[r²SCAN+rVV10] normal-density SiO2 continuous random network generated by bond switching, one H2 molecule, at rest in the lowest-energy site of one cell, centered 2.99 Å from the nearest atom of the pristine glass, shortest contact H–O 2.64 Å (remark: the glass is a bond-switching model): QTAIM charge of the molecule = 0.00 e, intramolecular bond length = 0.747 Å, largest shift in position of a host atom = 0.03 Å, deformation energy of the glass = 0.00 eV